compound & symmetry & theory & result \\
\hline
Gd$_3$MnI$_3$ & P2$_1$/m, monoclinic & r2SCAN+rVV10 & nearest neighbours (Mn–Mn) 2.69 Å; nearest neighbours (Gd–Mn) 2.92 Å; nearest neighbours (Gd–I) 3.14 Å \\
W$_2$Co$_3$Rh$_3$ & Amm2, orthorhombic & r²SCAN & nearest neighbours (W–Co) 2.57 Å; nearest neighbours (W–Rh) 2.58 Å; nearest neighbours (Co–Rh) 2.60 Å \\
YbRhIn4 & Pmma & r²SCAN & nearest neighbours (Rh–In) 2.60 Å; nearest neighbours (Yb–Rh) 3.00 Å \\
CeY$_3$Ru$_3$ & R3m, rhombohedral & r²SCAN & nearest neighbours (Ce–Ru) 2.55 Å; nearest neighbours (Y–Ru) 2.85 Å \\
Hf$_4$MnCuP$_2$ & Pm, monoclinic & r²SCAN & nearest neighbours (Cu–P) 2.32 Å; nearest neighbours (Mn–P) 2.35 Å; nearest neighbours (Hf–P) 2.67 Å \\
LaMgPt & P21/m & r²SCAN & nearest neighbours (Mg–Pt) 2.76 Å; nearest neighbours (La–Pt) 3.04 Å \\
LaNi$_4$Ag & F-43m, cubic & r²SCAN & nearest neighbours (Ni–Ni) 2.48 Å; nearest neighbours (Ni–Ag) 2.93 Å; nearest neighbours (La–Ni) 2.94 Å \\
CsTcH2F8 & P-1 & r²SCAN & nearest neighbours (H–F) 0.95 Å; nearest neighbours (Tc–F) 1.85 Å; nearest neighbours (Cs–F) 3.06 Å \\
Fe$_2$Pd$_6$Ga & C2/m, monoclinic & r²SCAN & nearest neighbours (Fe–Fe) 2.48 Å; nearest neighbours (Fe–Pd) 2.62 Å; nearest neighbours (Pd–Ga) 2.66 Å \\
Sr$_2$Pt$_3$Zn$_4$ & Cmce, orthorhombic & r²SCAN & nearest neighbours (Pt–Zn) 2.58 Å; nearest neighbours (Sr–Pt) 3.08 Å \\
Ca$_3$PdAu$_3$ & C2/m, monoclinic & r²SCAN & nearest neighbours (Pd–Au) 2.70 Å; nearest neighbours (Au–Au) 2.81 Å; nearest neighbours (Ca–Pd) 2.99 Å; nearest neighbours (Ca–Au) 3.03 Å \\
Rb$_2$NpBr$_2$Cl$_4$ & I4/mmm, tetragonal & r2SCAN+rVV10 & nearest neighbours (Np–Cl) 2.59 Å; nearest neighbours (Np–Br) 2.76 Å; nearest neighbours (Rb–Br) 3.67 Å \\
Bi$_3$OsO$_8$ & P-1, triclinic & r²SCAN & nearest neighbours (Os–O) 1.79 Å; nearest neighbours (Bi–O) 2.18 Å \\
Na$_2$SrPuBr$_8$ & P2/m, monoclinic & r2SCAN+rVV10 & nearest neighbours (Pu–Br) 2.75 Å; nearest neighbours (Na–Br) 2.82 Å; nearest neighbours (Sr–Br) 2.92 Å \\
YFe$_5$Ga$_7$ & Imm2, orthorhombic & r²SCAN & nearest neighbours (Fe–Ga) 2.50 Å; nearest neighbours (Fe–Fe) 2.51 Å; nearest neighbours (Y–Ga) 2.87 Å \\
C$_8$H$_8$CoN$_4$O$_2$S$_2$ & P2$_1$/c, monoclinic & r2SCAN+rVV10 & nearest neighbours (C–H) 1.08 Å; nearest neighbours (C–N) 1.17 Å; nearest neighbours (O–N) 1.30 Å; nearest neighbours (C–S) 1.63 Å; nearest neighbours (Co–N) 1.99 Å \\
Ti$_2$Mo$_2$C$_3$ & C2/m, monoclinic & r²SCAN & nearest neighbours (Ti–C) 2.08 Å; nearest neighbours (Mo–C) 2.09 Å \\
Hf$_4$Bi$_3$Te & Pmmn, orthorhombic & r2SCAN+rVV10 & nearest neighbours (Hf–Te) 2.92 Å; nearest neighbours (Hf–Bi) 2.98 Å \\
Y$_2$Au$_3$GaAl$_4$ & P-4m2, tetragonal & r²SCAN & nearest neighbours (Au–Al) 2.44 Å; nearest neighbours (Ga–Al) 2.58 Å; nearest neighbours (Y–Al) 3.22 Å \\
NaLa$_2$WO$_6$ & P2$_1$/c, monoclinic & r2SCAN+U & nearest neighbours (W–O) 1.96 Å; nearest neighbours (Na–O) 2.30 Å; nearest neighbours (La–O) 2.36 Å \\
Nb$_6$WPt & I4/mmm, tetragonal & r²SCAN & nearest neighbours (Nb–Nb) 2.81 Å; nearest neighbours (Nb–Pt) 2.82 Å; nearest neighbours (Nb–W) 2.82 Å \\
CuZn$_3$ & Pmmn, orthorhombic & r²SCAN & nearest neighbours (Cu–Zn) 2.60 Å \\
ScNi$_2$P$_2$ & I4/mmm, tetragonal & r²SCAN & nearest neighbours (P–P) 2.20 Å; nearest neighbours (Ni–P) 2.22 Å; nearest neighbours (Sc–P) 2.86 Å \\
Na2CdUTe4 & P2/m & r2SCAN+rVV10 & nearest neighbours (Cd–Te) 3.02 Å; nearest neighbours (U–Te) 3.06 Å; nearest neighbours (Na–Te) 3.15 Å \\
CdTlSb & Pnma, orthorhombic & r2SCAN+rVV10 & nearest neighbours (Cd–Sb) 2.88 Å; nearest neighbours (Tl–Sb) 3.38 Å \\
A-type Lu$_2$O$_3$ & - & r²SCAN & nearest neighbours (Lu–O) 2.14 Å \\
C$_8$H$_{11}$Cl$_3$CuN$_4$O$_3$ & P-1, triclinic & r2SCAN+rVV10 & nearest neighbours (H–Cl) 2.12 Å \\
CaLa$_2$CBi & P4/mmm, tetragonal & r2SCAN+rVV10 & nearest neighbours (Ca–C) 2.51 Å; nearest neighbours (La–C) 2.60 Å; nearest neighbours (La–Bi) 3.62 Å \\
YAg6Si2 & P4/mmm & r²SCAN & nearest neighbours (Si–Si) 2.28 Å; nearest neighbours (Ag–Si) 2.56 Å; nearest neighbours (Ag–Ag) 2.92 Å; nearest neighbours (Y–Si) 3.14 Å \\
CsAl$_2$P$_5$O$_{16}$ & Pc, monoclinic & r²SCAN & nearest neighbours (P–O) 1.47 Å; nearest neighbours (Al–O) 1.83 Å; nearest neighbours (Cs–O) 3.08 Å \\
Zr2Ru4Ga3 & C2/m & r²SCAN & nearest neighbours (Ga–Ga) 2.44 Å; nearest neighbours (Ru–Ga) 2.53 Å; nearest neighbours (Zr–Ru) 2.66 Å \\
C$_8$H$_2$ClIN$_2$S$_2$Se$_2$ & Pc, monoclinic & r2SCAN+rVV10 & nearest neighbours (C–H) 1.08 Å; nearest neighbours (C–N) 1.32 Å; nearest neighbours (C–C) 1.34 Å; nearest neighbours (C–Cl) 1.71 Å; nearest neighbours (C–S) 1.74 Å; nearest neighbours (C–Se) 1.89 Å \\